| Compound | Symmetry | Functional | Energy of formation [eV per atom] |
|---|---|---|---|
| V2P4S13 | P-1 | r²SCAN+rVV10 | -0.5 |
| Tl2HgGeTe4 | I-42m | r²SCAN+rVV10 | -0.2 |